Simulation summary

Pd4AlGaS6 [P1, no. 1] was studied in WC (remark: doubtful: it includes the strain energy of another functional's geometry), where its formation energy per atom equals -0.51 eV atom⁻¹.
Sc2PdCuAl4 [Amm2] was studied in optB86b-vdW (remark: doubtful: it includes the strain energy of another functional's geometry), where its formation energy per atom equals -0.63 eV atom⁻¹.
TiV2Mo [F-43m] was studied in PET-MAD-S 1.6 (machine-learned potential), where its formation energy per atom equals -0.05 eV atom⁻¹.
Ge3As2Sb [C2/m] was studied in DFT-LDA (remark: doubtful: it includes the strain energy of another functional's geometry), where its formation energy per atom equals 0.03 eV atom⁻¹.
Fe8Pt [I4/mmm] was studied in DFT (PBEsol), where its formation energy per atom equals -0.01 eV atom⁻¹.
Within rev-vdW-DF2, Co3Ni [Pmmn] (remark: doubtful: it includes the strain energy of another functional's geometry) is found to have a formation energy per atom of -0.02 eV atom⁻¹.
PoSbBr [P3m1, no. 156] was studied in r²SCAN+D3(BJ), where its formation energy per atom equals -0.45 eV atom⁻¹.
TaV4Ga3 [Immm, no. 71] was studied in PET-OMat-S (machine-learned potential), where its formation energy per atom equals -0.16 eV atom⁻¹.